Computed values

Sb₃AlNAs₃ [Cm], +1.5% equibiaxial strain in (001) / r2SCAN (remark: doubtful: it relaxed to a cell whose proportions differ from the given one's by over 8%) / cell volume per atom 26.6 Å³ per atom
WNiB [Cmcm] / optB88-vdW / cell volume per atom 10.6 Å³ per atom
CuTi₆Te₂ [P6̄2m] / SCAN / cell volume per atom 17.3 Å³ per atom
Ru₃Hf₅ [P4/mmm] / r2SCAN / cell volume per atom 18.0 Å³ per atom